DFT results

According to r2SCAN+rVV10, an isolated GeO2(110) slab of 5 cation planes built from the α-PbO2-like Pbcn phase (indexed on a 4.3 × 5.3 × 4.8 Å cell, bare) (remark: not checked against measurements; the k-mesh can miss a band edge) has an EA (bulk band edge, mean of both faces) of 5.55 eV.
According to r2SCAN+rVV10, a regular Si-O bond near the interface of monoclinic HfO2(001) on amorphous SiO2 (0.6 Å into the amorphous SiO2 from interface 1, total charge 0, reaction: Si-O + H2 → Si-H + H-O) (remark: one path at one site in one model; the bonds that change differ from those named; may include a change elsewhere in the stack; not checked against measurements) has an energy difference between final and initial states, E_f − Ei of 1.01 eV.
At the HSE06 level, the Si-O pair (Si_In–O_i) in bixbyite diindium trioxide (space group Ia-3, cubic) (charge +2, spin 1/2, on the In site with 6 O at a mean 2.19 Å, about C1 symmetry, nucleus: In with 6 O at 2.11 to 2.21 Å, 2.6 Å from the atom with the most spin) (remark: the isotropic part lacks core polarization) shows an A(¹¹⁵In) principal value (smallest in magnitude) of -17.9 MHz, an intermediate-magnitude principal value of the ¹¹⁵In hyperfine tensor of -18.5 MHz and a largest-magnitude principal value of the ¹¹⁵In hyperfine tensor of -20.0 MHz.
According to harmonic transition-state theory on optB88-vdW//rev-vdW-DF2, CH3OH* dissociation to CH3O* and H* on the Mo(110) surface at a Cp precoverage of 2.3 nm⁻² (1.75 nm² cell) (remark: the same calculation in rev-vdW-DF2 missed its lab check on clean surfaces' barriers; the barrier may be too high, as the path starts above the reactants' lowest state; any barrier to entering the layer is left out) has a log10(sr) at 300 °C, with sr the reactive sticking coefficient without blocking by the layer of -0.1.
At the transition-state theory on HSE06-D3(BJ)//r2SCAN+rVV10 level, the reaction O-H* + Zr(NMe2)4 → O-Zr(NMe2)3* + HNMe2 (Zr(NMe2)4 = tetrakis(dimethylamido)zirconium) at a full inhibitor layer of (dimethylamino)trimethylsilane (bound by SiMe3(NMe2) + H* → SiC3H9* + C2H7N; 3.0 per nm²) on hydroxylated monoclinic ZrO2(-111), with 4.5 bridging OH per nm² (1.33 nm² cell, gas at 10 Pa) (remark: not checked against measurements; a higher saddle may lie on the way; no saddle was found; the products lie above the transition state; with estimated vibrations) shows a log10 of the reaction probability per impingement at T = 250 °C of -39.8.
At the r2SCAN+rVV10 level, a single Ru adatom on the Ta(110) surface alloy with 25 at.% In in the outermost layer (remark: the added element's arrangement is assumed) shows a shortest distance to an Ta atom at the transition state of the lowest-barrier hop of 2.25 angstrom, an adatom height at the transition state of the easiest hop, relative to the clean surface's outermost atom of 1.39 angstrom, a net Bader charge at the saddle point of the lowest-energy hopping path of -0.71 e and an absolute Hirshfeld spin moment of the adatom at the saddle point of the easiest hop of 0.00 μB.
According to LAK on r2SCAN geometries, an In atom (bonded to 5 O and 1 H; to 6 O without the defect; 1.92 Å from the defect) at an O vacancy holding one H (charge +1; as H on metal; the missing O was bonded to 1 In, 1 Ga and 2 Zn; nearest metals Zn at 1.6 Å, In at 2.2 Å, Zn at 2.6 Å, Ga at 3.1 Å and In at 3.4 Å) in amorphous InGaZnO4 (cooled at 270 K/ps) (remark: such values missed their lab check, which had only other elements; a learned potential made the glass; includes a lasting rearrangement of the glass) has a ¹¹⁵In quadrupolar coupling constant C_Q of -97 MHz.
At the ωB97M-V//r2SCAN+rVV10 level, the reaction Ge-H* + Ge2H6 → Ge-GeH3* + GeH4 on Si0.5Ge0.5(100)(2×1) at 1 ML H coverage (one H on each dimer atom) (1.22 nm² cell) (remark: not checked against measurements; one random arrangement of the alloy) shows a reaction energy to the adsorbed products, relative to the separated reactants of -0.54 eV, a ΔE_rxn (separated reactants → separated products) of -0.29 eV and an energy of desorption of the volatile product of 0.25 eV.
According to r2SCAN, W-site Cu in amorphous W2C (mean over sites) (remark: not checked against measurements; a learned potential made the glass; only 2 sites gave a value; sites were chosen for an easy hop of the host's atom) has an attractive interaction energy with a neighbouring W vacancy (negative if repulsive) of -0.43 eV and a difference in vacancy-mediated diffusion activation energy from W self-diffusion, taken as barrier difference less vacancy binding energy of 0.09 eV.
According to r2SCAN ΔSCF on r2SCAN+rVV10 geometries, a surface Hf atom (bonded to 6 O, and to Cl of the adsorbate; 1.3 Å below the adsorbate-free surface's top heavy atom; one of 2 alike) beside intact adsorbed BCl3 on bare monoclinic HfO2(-111) (coverage 0.76 per nm²) (remark: its lab check passed, but had no case like this; less sure for a transition metal in a compound) has a XPS chemical shift of Hf 4f7/2 from the substrate component of 0.13 eV, an initial-state component of the Hf 4f7/2 binding energy shift with respect to the substrate line of 0.10 eV and a final-state contribution to the Hf 4f7/2 core-level shift relative to the substrate peak of 0.03 eV.
At the LDA level, polar orthorhombic (Pca2_1) HfO2, Gd on 3.12% of cation sites, Sc on 3.12% of cation sites, compensating O vacancies on 1.56% of O sites (stress-free, one quasi-random Hf30GdScO63 cell, uniform polarization reversal with oxygen crossing the cation planes, through Pbcm) (remark: the same calculation in r2SCAN+rVV10 missed its lab check; real films switch at far lower fields) shows a forward intrinsic coercive field (maximum-slope estimate from the switching path) of 19.3 MV/cm and an intrinsic coercive field from max. dE/dP along the path, backward switching of 19.0 MV/cm.
At the scalar-relativistic r2SCAN level, an isolated system of one neutral beryllium atom and one neutral indium atom (lowest electronic state found, the interaction energy over the bare nuclei's repulsion) (remark: not checked against measurements) shows a screening function at an interatomic distance of 0.9 Å of 0.0198, a screening function at an interatomic distance of 1 Å of 0.0143, a screening function at an interatomic distance of 1.1 Å of 0.0105, a screening function at an interatomic distance of 1.2 Å of 0.00783, a screening function at an interatomic distance of 1.3 Å of 0.00581 and a screening function at an interatomic distance of 1.4 Å of 0.00426.
According to PBE0-D3(BJ) on r2SCAN+rVV10 geometries, the reaction Si-CH3 + HF → Si-F + CH4 of one molecule with one Si-CH3 bond in amorphous porous organosilicate (SiCOH) with a 2:3 molar ratio of methyl groups to silicon (Si27C18O45H54 structural model) (at one 1.84 Å bond picked as typical, with the attacked Si bonded to 3 O and 1 C, and the leaving C to 3 H and 1 Si at angles of 111°, 111° and 111° to the bond) (remark: the same calculation in r2SCAN+rVV10 missed its lab check on reaction energies; the glass is a bond-switching model) has an E(reacted glass) + E(gas-phase by-product) − E(pristine glass) − E(gas-phase reactant) of -1.35 eV.
According to optB88-vdW//rev-vdW-DF2, SiBr3I adsorbed on Si-terminated ZrSi2(021) (axes c < a < b) (remark: the same calculation in rev-vdW-DF2 missed its lab check on binding energies) has a harmonic ΔG_ads at 200 °C, 10 Pa of 0.45 eV, a harmonic ΔG_ads at 300 °C, 10 Pa of 0.71 eV and a harmonic ΔG_ads at 400 °C, 10 Pa of 0.97 eV.
At the rev-vdW-DF2 level, a layer of SiH adsorbed on the silicon-terminated (210) face of TiSi (indexed with b < c < a) (0.97 nm² cell) (remark: not checked against measurements; at best metastable in rev-vdW-DF2) shows a mean reaction energy per adsorbate for forming the adlayer from SiH4(g) and H2(g), at 16.4 nm⁻² of -0.04 eV.
According to rev-vdW-DF2, PH adsorbed on Al/Rh-terminated RhAl(110) (remark: this method missed its lab check) has a ΔE_form (ref. PH3(g) and H2(g)) of -1.18 eV.
At the B2GP-PLYP-D3(BJ)//ωB97X-D3(BJ) level, the gas-phase dissociative ionization e⁻ + InCl2I → InCl2 + I⁺ + 2 e⁻ (remark: not checked against measurements) shows a thermodynamic energy threshold E_thr at 0 K of 12.91 eV.
At the HSE06 (relaxed in HSE06) level, the F-for-O substitution in amorphous Ga-Zn oxide with 1 Ga to every 1 Zn (at an O site originally bonded to Ga at 1.83 Å, Zn at 1.97 Å, Zn at 2.07 Å, Zn at 2.31 Å) (remark: a learned potential made the glass; not checked against measurements; one site in one model) shows a (-1/+1) defect level below the bottom of the conduction band of -0.32 eV.
According to r2SCAN, interstitial Al in amorphous HfO2 (charge +1, mean over cells' lowest sites) (remark: this method missed its lab check; a learned potential made the glass; charge or spin leaves the guest in some cells) has a shortest Al–X distance (X = any atom) of 1.81 angstrom.
At the ωB97X-D3(BJ) level, gaseous CF3CH2OH (name: 2,2,2-trifluoroethanol) shows a bond distance d(C–O) of 1.403 angstrom, a bond distance d(O–H) of 0.963 angstrom, a shortest carbon–hydrogen bond length of 1.091 angstrom, a largest carbon–hydrogen bond length of 1.096 angstrom, a C–C separation of 1.521 angstrom and a bond distance d(C–F) of 1.344 angstrom.
At the transition-state theory on rev-vdW-DF2 level, a single N adatom on bare ZrN(100) (remark: the same calculation in r2SCAN+rVV10 missed its lab check on barriers; the program warned about an electronic state; the prefactor is assumed, and may be tenfold off) shows an adatom hop rate per path along the easy diffusion direction at 25 °C of 100000 s⁻¹, an adatom hop rate per path along the easy diffusion direction at 100 °C of 4.8e+06 s⁻¹, an adatom hop rate per path along the easy diffusion direction at 250 °C of 4e+08 s⁻¹ and an adatom hop rate per path along the easy diffusion direction at 400 °C of 5e+09 s⁻¹.
According to B2GP-PLYP-D3(BJ)//ωB97X-D3(BJ), the gas-phase dissociation AlF3(SMe2) → AlF3 + Me2S (remark: not checked against measurements) has an energy required to break the bond at T = 0 K of 1.30 eV.
At the r2SCAN molecular dynamics level, one impact of a neutral 25 eV Ar atom on rearranged form of amorphous SiO2 with F (incident along the normal, on a line that passes 0.56 Å from F 1.4 Å below the top and 0.92 Å from Si 2.3 Å below the top, slab at 0 K, depths below the host's highest atom, negative above it) (remark: the total energy wasn't well conserved; one trajectory, not a mean; a learned potential made the glass) shows a slab kinetic energy at 67.3 fs of 7.53 eV, a slab kinetic energy at 164.5 fs of 9.27 eV, a slab kinetic energy at 271 fs of 7.91 eV, a slab kinetic energy at 379.7 fs of 5.20 eV, a slab kinetic energy at 487.6 fs of 4.16 eV and a slab kinetic energy at 529.6 fs of 3.79 eV.
According to scalar-relativistic ωB97M-V, an isolated system of one neutral sulfur atom and one neutral zinc atom (lowest electronic state found, head-on collision, by centre-of-mass energy) (remark: not checked against measurements) has a closest-approach distance at 1 eV of 1.655 angstrom, a closest-approach distance at 3 eV of 1.563 angstrom, a closest-approach distance at 10 eV of 1.388 angstrom, a closest-approach distance at 30 eV of 1.169 angstrom, a closest-approach distance at 100 eV of 0.903 angstrom and a closest-approach distance at 300 eV of 0.693 angstrom.
At the r2SCAN level, In,Ta-codoped polar orthorhombic HfO2 (Pca2₁) with 3.12% In and 3.12% Ta on the cation sites (stress-free, one quasi-random Hf30InTaO64 cell, uniform polarization reversal with the polar and spacer layers swapping roles) (remark: the same calculation in r2SCAN+rVV10 missed its lab check; real films switch at far lower fields) shows a forward intrinsic coercive field (maximum-slope estimate from the switching path) of 19.0 MV/cm and an intrinsic coercive field from max. dE/dP along the path, backward switching of 18.6 MV/cm.
At the RPBE//r2SCAN+rVV10 level, the etch reaction SrF2(s) + 2 H(Me2amd)(g) → Sr(Me2amd)2(g) + 2 HF(g) (Me2amd = N,N'-dimethylacetamidinate) of bulk SrF2 (space group Fm-3m) (remark: only r2SCAN+rVV10 has a lab check's verdict) shows an overall reaction energy per removed atom of 4.39 eV.
At the PBE0-D3(BJ) level, the gas-phase reaction Mo(CO)3 → Mo(CO)2 + CO (remark: this method missed its lab check) shows a BDE_298 of 263.7 kJ/mol and a ΔS of reaction at T = 298 K and p = 1 bar of 169 J/(mol K).
According to r2SCAN (VASP), Sb_In at the (111) intrinsic stacking fault in cubic InAs (indium monoarsenide) (space group F-43m, cubic) (charge 0) (remark: not checked against measurements) has an E_seg at the site nearest the fault plane, negative for binding of -0.075 eV and a change in the fault energy per 1% of sites (of the In sites, estimated for a dilute random solution) of -1.2 mJ/m².
At the r2SCAN on HSE06 geometries level, the F-vacancy pair (F_C–V_Si) in 4H-carborundum (4H polytype, charge -2, spin 1/2, on the hexagonal site of Si and the quasi-cubic site of C, about C1 symmetry, nucleus: Si with 4 C at 1.84 to 1.89 Å, 1.84 Å from the atom with the most spin) shows a net spin within the atom's Voronoi cell of 0.005 electrons.
At the B2GP-PLYP-D3(BJ)//ωB97X-D3(BJ) level, the gas-phase electron-impact dissociative ionization SiH2(NH2)2 + e⁻ → NH2⁺ + SiH2(NH2) + 2e⁻ (remark: not checked against measurements) shows a thermodynamic energy threshold E_thr at 0 K of 15.59 eV.
According to transition-state theory on PBEsol, a single Rh adatom at an A-type step on Rh(111) with Cu in every other edge site (remark: the same calculation in r2SCAN+rVV10 missed its lab check on barriers; the added element's arrangement is assumed) has a Γ_edge per path for hops along the step foot at 25 °C of 0.0043 s⁻¹, a Γ_edge per path for hops along the step foot at 100 °C of 4.6 s⁻¹, a Γ_edge per path for hops along the step foot at 250 °C of 13000 s⁻¹ and a Γ_edge per path for hops along the step foot at 400 °C of 1.1e+06 s⁻¹.
According to ωB97X-D3(BJ), gaseous GeHMeCl (name: chlorohydrido(methyl)germanium) has a r(Ge-H) (center to ligand) of 1.548 angstrom, a d(Ge–C) of 1.954 angstrom, a d(Ge–Cl) of 2.164 angstrom, a C–Ge–Cl valence angle of 106 degrees, a C–Ge–H valence angle of 113 degrees and a Cl–Ge–H valence angle of 106 degrees.